DFT results

PET-OMAD-S (machine-learned potential) run on tetragonal TiCu4ZnAl2 in P4/mmm, V_Cu^0 defect, pure-element reservoirs, 32-atom supercell finished: ΔEf = 0.85 eV
HSE06+D3(BJ) run on trigonal Bi2STeCl2 in P3m1, O_Cl defect (site 1 of 2), 1 in every 8 substituted (remark: doubtful: a missing or small moment may come from starting with too little spin, or none) finished: calculated largest energy gap near the Fermi level = 0.983 eV, M_tot per cell = 0.000 μ_B, largest local spin magnetic moment μ_spin = 0.000 μ_B
r²SCAN+D3(BJ) run on trigonal Zr3TiSeTe7 in P3m1, I_Te defect (site 6 of 7), 1 in every 21 substituted finished: density of states within about 0.4 eV of the Fermi energy = 0.411 states/eV per atom
MACE-MPA-0+D3(BJ) (machine-learned potential) run on monoclinic HfSn3S4Se4 in Cm finished: bulk modulus B = 36 GPa
PBEsol run on trigonal In2Ga2P3As(11-20) slab in P3m1, 6.0 Å thick film finished: E_surf = 0.62 J m⁻²
HSE12s run on orthorhombic Hf3CP in Cmcm finished: density of states within about 0.4 eV of the Fermi energy = 0.302 states/eV per atom
rMS-RPBEl run on tetragonal Ti5SbP2 in I4/mcm, Cl_P defect, 12.5% Cl substitution finished: density of states within about 0.4 eV of the Fermi energy = 0.586 states/eV per atom
PBEsol run on rhombohedral FeCo2Ni2 in R-3m finished: C13 = 116.6 GPa, C33 = 451.5 GPa, C44 = 91.48 GPa, largest local spin magnetic moment μ_spin = 2.381 μ_B, Poisson's ratio from the Hill-averaged bulk and shear moduli = 0.289, polycrystalline longitudinal sound velocity = 6.326 km s⁻¹
PBEsol run on orthorhombic Pt5NiAs in Pmmm, Pb_As defect, 1 in every 4 substituted finished: density of states within about 0.4 eV of the Fermi energy = 1.113 states/eV per atom, M_tot per cell = 0.000 μ_B, largest local spin magnetic moment μ_spin = 0.653 μ_B
AM05 run on scheelite-type lutetium orthovanadate in I4_1/a, Ba_Lu defect, 1 in every 4 substituted (remark: doubtful: it includes the strain energy of another functional's geometry) finished: ΔE_sub = 4.35 eV
HISS run on trigonal Ba3Sn8Bi in P3m1 finished: density of states within about 0.4 eV of the Fermi energy = 0.393 states/eV per atom
rVV10 run on orthorhombic CaSn2O3 in Pnma, N_O defect (site 2 of 2), 8.33% N substitution finished: M_tot per cell = 1 μ_B, largest local spin magnetic moment μ_spin = 0.443 μ_B
r²SCAN run on monoclinic LiRuO3 in C2/m, Ru_Li^0 defect, 30-site supercell finished: density of states within about 0.4 eV of the Fermi energy = 0.503 states/eV per atom
PBEsol run on orthorhombic Co2GaSn3 in Fmm2 finished: calculated bandgap = 0.00 eV
MACE-MPA-0 (machine-learned potential) run on Pt3RhAl4 in Im-3m (remark: doubtful: the cell and its end members may not have kept one structure) finished: E_mix (ref. RhAl and PtAl, both Pm-3m) = 5.835 meV/atom
BLYP run on tetragonal RhGa4(101) slab in P-42_1c, 7.9 Å thick film (remark: doubtful) finished: density of states within about 0.2 eV of the Fermi energy = 0.268 states/eV per atom
r²SCAN run on rhombohedral Sc4AgZn2Al in R-3m, Sc_Al^0 defect, 32-site supercell finished: average outward movement of the atoms coordinating the defect site = 0.096 Å, max. displacement of host atoms = 0.132 Å
MACE-MPA-0 (machine-learned potential) run on CrRu3Al2 in Cmmm finished: formation energy from the elements = -0.46 eV atom⁻¹
SCAN+rVV10 run on orthorhombic In3Al3B2N8 in Cmm2 finished: calculated largest energy gap near the Fermi level = 1.454 eV, calculated E_LUMO − E_HOMO = 1.454 eV
PBEsol run on tetragonal AgSn5Sb4(100) slab in I4/mmm, 6.0 Å thick film finished: E_surf = 0.27 J m⁻²
PBEsol run on orthorhombic Zr3AlS in Cmcm, S_Al^0 defect, pure-element reservoirs, 30-atom supercell finished: ΔEf = -1.92 eV
RPA@r²SCAN run on triclinic SnGe2C3Si2 in P1 finished: formation energy from the elements = 0.32 eV atom⁻¹
PBEsol run on Ag6Al in R-3, (0001) surface, 7.0 Å film finished: E_surf = 1.03 J m⁻²
PBEsol+DMFT run on orthorhombic FeIr3Zn2(010) slab in Cmmm, 12.7 Å thick film finished: largest persistent d-electron local moment in the paramagnet = 2.655 μ_B, largest instantaneous d-electron local moment = 2.862 μ_B